Computed values

We ran PBE linear response, mean field on CrSiTe3 (R-3) (transition: Curie) and found that its mean-field Curie temperature from linear-response theory is 130 K.